Computed values

[r2SCAN+rVV10] h-BN-like ZnO with 16.7% Mn substitution on the cation sublattice, layers constrained to be planar, fully relaxed, single Zn40Mn8O48 SQS: Zn effective coordination number = 4.4, mean interatomic distance from Zn to its bonded neighbors = 2.029 angstrom, Mn effective coordination number = 4.7, mean interatomic distance from Mn to its bonded neighbors = 2.098 angstrom, O effective coordination number = 4.5, mean interatomic distance from O to its bonded neighbors = 2.040 angstrom
[r2SCAN+rVV10] zinc blende Zn0.67Mg0.33O with Al on 8.33% of the cation sites and compensating vacancies on 4.17% of the cation sites, stress-free, one quasi-random Zn26Mg16Al4O48 cell: Zn effective coordination number = 3.9, mean interatomic distance from Zn to its bonded neighbors = 1.965 angstrom, Mg effective coordination number = 3.9, mean interatomic distance from Mg to its bonded neighbors = 1.959 angstrom, Al effective coordination number = 3.9, mean interatomic distance from Al to its bonded neighbors = 1.782 angstrom
[r2SCAN+rVV10] Zn0.67Mg0.33O (wurtzite), Sr content 16.7% of cation sites, fully relaxed, single Zn24Mg16Sr8O48 SQS: Zn effective coordination number = 4.0, mean interatomic distance from Zn to its bonded neighbors = 1.986 angstrom, Mg effective coordination number = 4.0, mean interatomic distance from Mg to its bonded neighbors = 1.988 angstrom, Sr effective coordination number = 4.2, mean interatomic distance from Sr to its bonded neighbors = 2.353 angstrom
[r2SCAN+rVV10] rock salt Zn0.67Mg0.33O with Se on 8.33% of the anion sites, fully relaxed, single Zn32Mg16O44Se4 SQS: Zn effective coordination number = 4.9, mean interatomic distance from Zn to its bonded neighbors = 2.115 angstrom, Mg effective coordination number = 5.6, mean interatomic distance from Mg to its bonded neighbors = 2.115 angstrom, O effective coordination number = 5.4, mean interatomic distance from O to its bonded neighbors = 2.108 angstrom